First-principles data

formula & system & functional & remark & nitrogen insertion energy referenced to N$_{2}$ at 0 K, uncorrected [eV] & defect-induced Bader electron gain of the bottom electrode's own atoms & Bader electron transfer from the defect to the top electrode atoms & Bader charge of the added N [e] & depth of the added N past the electrode's first metal plane [Å] \\
\hline
short-circuited metal-insulator-metal stack (metal: Pt(111), insulator: wurtzite Al$_{0.67}$Sc$_{0.33}$N(0001)) & 8 cation planes thick, ordered alloy with zigzag chains of the rarer cation, fcc Pt strained to fit the film, abrupt single-domain model, polarized from bottom to top, with one added N atom in the top electrode, one per 55 Å², neutral cell & r2SCAN+rVV10 & not checked against measurements & 0.69 & 0.08 & -0.68 & -0.68 & 1.52 \\